Calculated properties

## Pb4Ho10C3 [I4/mmm, #139]
DFT (r2SCAN) results
calculated density: 10.15 g/cc
signed distance to the hull of all other phases (positive above): -1 meV per atom
DOS at E_F: 0.35 per eV per atom

## Bi2Ca3O [Cmcm, #63]
r2SCAN+rVV10 results
calculated density: 5.83 g/cc
signed distance to the hull of all other phases (positive above): 38 meV per atom
cohesive energy (E_coh): 4.12 eV per atom
DOS at E_F: 0.13 per eV per atom

## Ba2SiTe4 [P2_1/m, #11]
r2SCAN+rVV10 results
calculated density: 5.20 g/cc
signed distance to the hull of all other phases (positive above): 3 meV per atom
cohesive energy (E_coh): 4.04 eV per atom
measured: density = 5.2 g/cm³ (monoclinic, calculated from lattice parameters, X-ray)

## CaTe3O8 [C2/c, #15]
r2SCAN+rVV10 results
calculated density: 5.78 g/cc
signed distance to the hull of all other phases (positive above): -38 meV per atom
cohesive energy (E_coh): 4.32 eV per atom
measured: density = 5.699 g/cm³ (carlfriesite, calculated from cell, X-ray)

## Dy2SrO4 [Pnma, #62]
DFT (r2SCAN) results
calculated density: 7.76 g/cc
signed distance to the hull of all other phases (positive above): -9 meV per atom

## In3Pd12Pa [P4/mmm, #123]
DFT (r2SCAN) results
calculated density: 11.72 g/cc
signed distance to the hull of all other phases (positive above): 8 meV per atom
cohesive energy (E_coh): 4.52 eV per atom
DOS at E_F: 0.37 per eV per atom

## AgSbTe2 [R-3m]
DFT (r2SCAN) results
calculated density: 7.09 g/cc
signed distance to the hull of all other phases (positive above): 20 meV per atom
cohesive energy (E_coh): 2.59 eV per atom
DOS at E_F: 0.22 per eV per atom
measured: AgSbTe2 (Fm-3m): density = 7.12 g/cm³ (composition possibly Ag19Sb29Te52)

## Th2C [R-3m, #166]
DFT (r2SCAN) results
calculated density: 10.51 g/cc
cohesive energy (E_coh): 6.75 eV per atom
DOS at E_F: 0.74 per eV per atom